[RPBE] C3Hf2NTi2 in R-3m, rhombohedral: atomic volume = 11.5 Å³ per atom
[PBEsol] Al5As4P in R3m, rhombohedral, lattice fixed to that of Ga5PAs4: CBM effective mass = 0.31 m_0